DFT results

When C14 Sc3 V13 (R32) is calculated with r2SCAN meta-GGA, the formation energy is -0.60 eV atom⁻¹.

We ran DFT (PBEsol) on HfVAlC (P63mc) and found that its formation energy is -0.57 eV atom⁻¹.

We ran r2SCAN+D4 on Bi6 Mo2 O15 (C2) and found that its formation energy is -1.62 eV atom⁻¹.

When Al2 N4 Na1 Ta1 (R$\bar{3}$m) is calculated with r2SCAN+rVV10, the formation energy is -1.30 eV atom⁻¹.

When Cd7 Cu16 Pt1 S24 Si8 Te8 (Cm) is calculated with r2SCANh, the formation energy is -0.53 eV atom⁻¹.

We ran r2SCAN+rVV10 on Ag2 Be1 O4 (P4/nmm) and found that its formation energy is -0.88 eV atom⁻¹.

We ran r2SCAN+rVV10 on Br2 Hf1 I1 (Pmmn) and found that its formation energy is -1.32 eV atom⁻¹.

When Li1 O3 Ta1 (hexagonal, R3c) is measured, the formation enthalpy is -1419.2 kJ/mol (298 K). We ran r2SCAN meta-GGA on Li1 O3 Ta1 (Pnna) and found that its formation energy is -2.92 eV atom⁻¹.

When Mo7 Ni5 O26 (P2) is calculated with r2SCAN+U+rVV10, the formation energy is -1.72 eV atom⁻¹.

When Al1 Sb2 Zn2 Zr15 (R$\bar{3}$m) is calculated with r2SCAN+rVV10, the formation energy is -0.31 eV atom⁻¹.

We ran r2SCAN meta-GGA on Ti2GeC MAX phase (P63/mmc) and found that its formation energy is -0.89 eV atom⁻¹.

When Ho1 P1 Se4 (P$\bar{1}$) is calculated with r2SCAN+rVV10, the formation energy is -0.98 eV atom⁻¹.